{"formula": "ZnAlON", "sg": "#26", "case": "hole-type charge carriers", "xc": "HSE06 + SOC", "highest power factor over relaxation time (300 K) [×10¹⁰ W/(m K² s)]": 17, "highest power factor over relaxation time (600 K) [×10¹⁰ W/(m K² s)]": 38, "highest power factor over relaxation time (900 K) [×10¹⁰ W/(m K² s)]": 65}
{"formula": "MgTe", "sg": "#176", "xc": "r2SCAN+rVV10", "remark": "without LO-TO splitting", "highest zone-center phonon frequency [cm⁻¹]": 303}
{"formula": "BaVN2", "sg": "#64", "case": "hole-type charge carriers", "xc": "r2SCAN + SOC", "remark": "The undoped crystal's own electrons and holes change the coefficient by 10 μV/K or more up to 10¹⁸ per cm³ at 300 K, up to 10²⁰ at 600 K and up to 10²¹ at 900 K, and the second set's often at heavier doping and lower temperature too. Those values, of which some even have their sign reversed, hang on the gap, and on giving electrons and holes the same relaxation time. r2SCAN usually makes a gap too narrow", "Seebeck coefficient at 900 K (doping 1e+18 per cm³) [μV/K]": -113, "Seebeck coefficient at 900 K (doping 1e+19 per cm³) [μV/K]": -106, "Seebeck coefficient at 900 K (doping 1e+20 per cm³) [μV/K]": -32, "Seebeck coefficient at 900 K (doping 1e+21 per cm³) [μV/K]": 148}
{"formula": "SrLa2Ag3", "sg": "#123", "xc": "DFT-r2SCAN", "superconducting temperature at other mu star (0.10) [K]": 1.5, "superconducting temperature at other mu star (0.16) [K]": 0.61}
{"formula": "MgB2C2", "sg": "Pnnm", "case": "at 600 K", "xc": "DFT-r2SCAN", "median free path (heat carriers) [nm]": 8.1, "median speed (heat carriers) [km/s]": 7.8, "median lifetime (heat carriers) [ps]": 1.0}
{"formula": "EuCl2", "sg": "#62", "case": "calculated at 300 K", "xc": "r2SCAN+rVV10", "frequency below which heat is carried in 100 nm grains (50%) [cm-1]": 37, "frequency below which heat is carried in 100 nm grains (90%) [cm-1]": 133}
{"formula": "InGaAl2O6", "sg": "C2/c", "case": "electrons", "xc": "r2SCAN + SOC", "Seebeck coefficient at 900 K (doping 1e+18 per cm³) [μV/K]": -504, "Seebeck coefficient at 900 K (doping 1e+19 per cm³) [μV/K]": -309, "Seebeck coefficient at 900 K (doping 1e+20 per cm³) [μV/K]": -134}
{"formula": "BiRh3O6", "sg": "#65", "case": "calculated at 300 K", "xc": "DFT-r2SCAN", "median free path (heat carriers) [nm]": 140, "median speed (heat carriers) [km/s]": 2.7, "median lifetime (heat carriers) [ps]": 41}